With r²SCAN+rVV10, we obtain for the etch step (*Si)3SiF + ClF(g) → (*Si)2SiF2 + *SiCl (ClF breaking the Si-Si back bond) on Si(111) with one F bonded to every outermost Si atom (simulation cell with a 1.15 nm² cross-section parallel to the surface) (remark: not checked against measurements) an initial-state adsorption energy E_ads (negative values indicate binding) of -0.18 eV.